Formula & Symmetry & Method & vib. free energy (50 K) [meV atom⁻¹] & vib. free energy (100 K) [meV atom⁻¹] & vib. free energy (200 K) [meV atom⁻¹] & vib. free energy (298 K) [meV atom⁻¹] & vib. free energy (600 K) [meV atom⁻¹] & vib. free energy (1000 K) [meV atom⁻¹] \\
\hline
potassium gallium chromium oxide (KGaCr$_{2}$O$_{8}$) & C2/m & DFT-r2SCAN & 75 & 72 & 61 & 43 & -48 & -222 \\
manganese vanadium oxide (Mn$_{2}$VO$_{5}$) & C2/c & r²SCAN+U & 68 & 67 & 57 & 41 & -46 & -216 \\
Zn2Al2S5 & P21 & DFT-r2SCAN & 47 & 44 & 31 & 9 & -100 & -302 \\
Na$_{2}$Ni$_{3}$(PO$_{4}$)$_{2}$(OH)$_{2}$ & C2/m & r²SCAN+U & 104 & 103 & 94 & 80 & 5 & -146 \\
barium strontium sulfide (BaSr$_{5}$S$_{6}$) & C2/m & r²SCAN+rVV10 & 29 & 25 & 5 & -26 & -163 & -405 \\
ThCu2P2 & P-3m1 & DFT-r2SCAN & 33 & 30 & 11 & -18 & -149 & -382 \\
CrAsSe$_{3}$ & Pnma & r²SCAN+rVV10 & 30 & 25 & 5 & -26 & -164 & -407 \\
SrGa2P2 & P63/mmc & DFT-r2SCAN & 36 & 33 & 17 & -10 & -134 & -357 \\
Cs2ZrSe3 & Cmcm & r²SCAN+rVV10 & 18 & 9 & -23 & -67 & -246 & -543 \\
calcium molybdenum oxide (CaMo$_{2}$O$_{4}$) & Pmmn & r²SCAN+U & 63 & 62 & 54 & 38 & -47 & -216 \\
AgCuCdSiS$_{4}$ & I-4 & DFT-r2SCAN & 39 & 35 & 15 & -13 & -143 & -373 \\
cesium iodide (CsI$_{3}$) & Pnma & r²SCAN+rVV10 & 8 & -5 & -47 & -102 & -314 & -656 \\